Formula & Symmetry & Case & Functional & Ionization potential [eV] \\
\hline
LaScNiS3 & P21/m & (010) surface, 7.5 Å film & DFT-PBEsol & 4.00 \\